Simulation summary

Q: What does rev-vdW-DF2 give for adsorbed Rh(CH<sub>2</sub>CHCH<sub>2</sub>)<sub>2</sub>(CH<sub>2</sub>CHCH) on Rh(100) (remark: a bond is so stretched that an adsorbate may be little more than its pieces; some starts fell apart, so it may be short-lived)?
A: The net Bader charge of the adsorbate is -0.47 e, the work function change upon adsorption at one adsorbate per 1.82 nm² is -0.80 eV and the maximum harmonic vibrational wavenumber of the adsorbate is 3064 cm⁻¹.

Q: What does rev-vdW-DF2 give for C2H5 adsorbed on Ru(0001) precovered with 1.9 (Cp) per nm² (1.59 nm² cell)?
A: The net Bader charge of the adsorbate is -0.32 e, the work function change upon adsorption, ΔΦ is -0.18 eV and the maximum harmonic vibrational wavenumber of the adsorbate is 3020 cm⁻¹.

Task: estimate the r²SCAN+rVV10 result for NF<sub>3</sub> on clean GaN(10-10) (coverage 1.01 per nm², intact) (remark: at best metastable, as a reacted form is lower in r2SCAN+rVV10).
Answer: net Bader charge of the adsorbate 0.00 e and vacuum energy level shift on adsorption -0.32 eV

Task: estimate the rev-vdW-DF2 result for SiH<sub>3</sub> on NiSi<sub>2</sub>(111) with Si termination and an Ni precoverage of 13.0 per nm² (1.15 nm² cell).
Answer: net Bader charge of the adsorbate 0.13 e, work function change upon adsorption, ΔΦ -0.12 eV and maximum harmonic vibrational wavenumber of the adsorbate 2157 cm⁻¹

Task: estimate the rev-vdW-DF2 result for SiH3SiHSiH3 adsorbed on Si-terminated TaSi2(10-12) precovered with 7.9 Br per nm² (1.53 nm² cell) (remark: the surface itself rearranges; an adsorbed state may be short-lived; the layer has a lower arrangement that the search missed; may include a further rebuilding of the surface).
Answer: net Bader charge of the adsorbate 0.12 e, work function change upon adsorption, ΔΦ 0.05 eV and maximum harmonic vibrational wavenumber of the adsorbate 2195 cm⁻¹

Task: estimate the rev-vdW-DF2 result for incoming H atom adsorbed on Mo(321) with 16.2 B per nm² already on the surface (1.11 nm² cell) (remark: the search may have missed a lower arrangement of the layer).
Answer: net Bader charge of the adsorbate -0.42 e, work function change upon adsorption, ΔΦ -0.01 eV and maximum harmonic vibrational wavenumber of the adsorbate 1152 cm⁻¹

Q: What does rev-vdW-DF2 give for SiH4 adsorbed on Ir(211) precovered with 14.6 F per nm² (1.09 nm² cell) (remark: the layer rearranges into a lower form than its reference; it may split as it lands)?
A: The net Bader charge of the adsorbate is 0.49 e, the work function change upon adsorption, ΔΦ is -1.08 eV and the maximum harmonic vibrational wavenumber of the adsorbate is 2244 cm⁻¹.

Q: What does r²SCAN+rVV10 give for DMAS adsorption on bare TiC(100) (coverage 0.82 per nm², intact) (remark: at best metastable, as a reacted form is lower in r2SCAN+rVV10)?
A: The net Bader charge of the adsorbate is 0.10 e and the adsorption-induced work function change is -0.18 eV.

Task: estimate the rev-vdW-DF2 result for atomic Al adsorbed on Al/Ru-terminated RuAl(110).
Answer: net Bader charge of the adsorbate 0.94 e, work function change upon adsorption at one adsorbate per 1.01 nm² -0.22 eV and maximum harmonic vibrational wavenumber of the adsorbate 296 cm⁻¹

Task: estimate the rev-vdW-DF2 result for Co(acac)3 adsorbed on Si-terminated CoSi2(111) precovered with 16.1 Si per nm² (1.49 nm² cell, acac: acetylacetonate).
Answer: net Bader charge of the adsorbate -3.30 e, work function change upon adsorption, ΔΦ -1.46 eV and maximum harmonic vibrational wavenumber of the adsorbate 3111 cm⁻¹

Task: estimate the r²SCAN+rVV10 result for SiMe3Cl adsorbed on hydroxylated α-Al2O3(0001), with 5.1 terminal OH and 5.1 bridging OH per nm² (coverage 0.73 per nm², intact) (remark: at best metastable, as a reacted form is lower in r2SCAN+rVV10).
Answer: net Bader charge of the adsorbate 0.02 e and vacuum energy level shift on adsorption -0.36 eV